Si, point defect Rh_{Si}, charge 0, spin 1/2, about C3v symmetry, nucleus: Si with 4 Si at 2.35 to 2.36 Å, 7.79 Å from the atom with the most spin, mean of 3 alike | hybrid DFT (HSE06) (remark: sensitive to the k-mesh) | net spin on the atom (in its Voronoi cell) 0.015 electrons | net s spin on the atom (in its PAW sphere) 0.001 electrons | net p spin on the atom (in its PAW sphere) 0.005 electrons
4H-SiC, Fᵢ-Fᵢ complex, 4H polytype, charge -1, spin 1/2, about Cs symmetry, nucleus: C with 3 Si at 1.81 to 1.86 Å, with the most spin | r2SCAN on HSE06 geometries (remark: this charge is never the stable one) | net spin on the atom (in its Voronoi cell) 0.712 electrons